Formula & Space group & System & Theory & Remark & Result & experimental value \\
\hline
ordered W$_{0.25}$Mo$_{0.75}$ & Immm & - & EAM (force field) & without LO-TO splitting & highest Γ-point phonon frequency 280 cm^-1 & - \\
Ti$_{7}$Ge & Pm$\bar{3}$ & - & BEEF-vdW & - & average DOS within approximately ±0.2 eV of the Fermi level 1.714 states/eV per atom & - \\
CaHfGeO$_{5}$ & C2/c & +3% biaxial strain in the (001) plane & HSE & - & theoretical lowest direct band-gap energy E$_{dir}$ 5.398 eV & - \\
AgMn$_{2}$InTe$_{4}$ & I$\bar{4}$2m & -1.5% biaxial strain in the (001) plane & HSE & - & lowest zone-centre optic mode frequency (negative when imaginary) 38.45 cm^-1 & - \\
V$_{2}$CGe & R$\bar{3}$m & - & GGA-PBEsol & - & ρλ perpendicular to the c-axis 6.643 10⁻¹⁶ Ω m²; ρλ product along [001] 7.322 10⁻¹⁶ Ω m² & - \\
NaHS & P2$_{1}$/m & on the lattice of NaHSe & TASK & - & theoretical electronic band gap 5.5 eV & - \\
TaCu & P4/nmm & - & r²SCAN & - & density ρ 13.54 g/cm³; average nearest-neighbour interatomic distance 2.630 angstrom; unit-cell parameter a 3.230 angstrom; lattice parameter c 5.750 angstrom; mean bond length between the Cu site and its 14 nearest neighbours 2.845 angstrom & - \\
Ta$_{5}$Al & Cmmm & - & WC & doubtful: it includes the strain energy of another functional's geometry & formation energy from the elements -0.1 eV/atom & - \\
EuSb2O4I & P4/mmm & - & GGA-PBEsol & - & lowest zone-centre optic mode frequency (negative when imaginary) 60.94 cm^-1 & - \\
Sc$_{2}$SnS$_{4}$ & R$\bar{3}$m & - & rVV10 & doubtful: the cell is unstable against strain in DFT & C$_{11}$ 65.02 GPa; C$_{12}$ 36.42 GPa; C$_{13}$ 13.18 GPa; C$_{33}$ 36.97 GPa; C$_{44}$ -14.67 GPa & - \\
WAlB$_{4}$ & P6/mmm & - & GGA-PBEsol & - & theoretical electronic band gap 0.0 eV & - \\
Zn$_{2}$Si$_{2}$PSb$_{3}$ & C2 & - & PBEsol0+SOC & - & θ$_{D}$ from elastic constants 327.0 K & - \\
Ba8Si3GeO16 & Pm & - & GGA-PBEsol & - & formation energy from the elements -2.9 eV/atom & - \\
Na$_{2}$PbI$_{4}$ & Cmmm & - & PBEsol+D3(BJ) & - & CBM effective mass 0.45 m_0 & - \\
AlB2-type LuB$_{2}$ & - & - & LDA & - & average DOS within approximately ±0.4 eV of the Fermi level 0.287 states/eV per atom & - \\
Rb$_{2}$CdF$_{2}$Cl$_{2}$ & I4/mmm & at 6 GPa & AM05 & - & lowest zone-centre optic mode frequency (negative when imaginary) 62.45 cm^-1 & - \\
VPd$_{2}$Pt & P4/mmm & -1.6% biaxial strain in the (100) plane & r²SCAN & - & volume 14 Å3/atom & - \\
Ti$_{2}$GaN & R3m & - & SevenNet-l3i5 (machine-learned potential) & - & formation energy from the elements -1.2 eV/atom & - \\
CaRu$_{2}$Ga$_{3}$ & P6/mmm & - & r²SCAN & - & isotropically averaged Drude plasma energy 3.832 eV; free-carrier plasma energy in the ab plane 2.740 eV; intraband plasma energy for polarisation parallel to the c axis 5.388 eV; ρ × λ (directional average) 17.37 10⁻¹⁶ Ω m²; ρλ perpendicular to the c-axis 27.08 10⁻¹⁶ Ω m²; ρλ product along [001] 10.12 10⁻¹⁶ Ω m² & - \\
RbLiZnO2 & P3m1 & - & GGA-PBEsol & - & low-frequency dielectric constant 11 & - \\
Ni$_{3}$C & R$\bar{3}$c & +2% uniaxial strain along [11-20] & r²SCAN & - & unit-cell parameter a 4.544 angstrom; lattice parameter c 12.74 angstrom; density ρ 8.108 g/cm³; average nearest-neighbour interatomic distance 1.865 angstrom; smallest first-neighbour distance of nickel 1.864 angstrom; longest Ni–neighbour distance in the first coordination sphere 1.877 angstrom & unstrained Ni3C (rhombohedral, R-3c): a = 4.553, c = 12.92 Å (hexagonal axes); unstrained Ni3C (trigonal, R-3c): density = 7.957 g/cm³ \\
ordered Mg$_{0.75}$Cd$_{0.25}$S$_{0.25}$Se$_{0.25}$Te$_{0.5}$ & Cm & 4 GPa & HSEsol & - & theoretical electronic band gap 2.4 eV & - \\
HfPtCu$_{2}$ & P4/mmm & - & HSE & - & volume 15 Å3/atom & - \\
Co$_{2}$MnIn & Fm$\bar{3}$m & - & r²SCAN & without LO-TO splitting & highest Γ-point phonon frequency 245 cm^-1 & - \\